r²SCAN predicts that BaPtZnIn (R3m, no. 160) has a mean atomic volume of 26.7 A^3/atom.
HSE06 predicts that Sr₃SSe₂ (P-3m1, no. 164) has a mean atomic volume of 29.7 A^3/atom.
mBEEF gives ordered In₀.₅Al₀.₅Sb (P-4m2, no. 115) (under biaxial strain of +1% in the (001) plane) a mean atomic volume of 32.4 A^3/atom.
PBEsol predicts that Sr₂RuRhGe₂ (P-4m2, no. 115) has a mean atomic volume of 22.5 A^3/atom.
OFR2 predicts that CaNiF6 (R-3) (+4.5% uniaxial strain along [1-100]) has a mean atomic volume of 12.6 A^3/atom.
PET-OMat-S (machine-learned potential) predicts that La₂Cu₄Zn₃Hg (C222, no. 21) has a mean atomic volume of 19.3 A^3/atom.
LDA predicts that ScLa₂ (I4/mmm, no. 139) has a mean atomic volume of 29.0 A^3/atom.
r2SCAN+rVV10 predicts that NbMo2 (Fd-3m) has a mean atomic volume of 17.0 A^3/atom.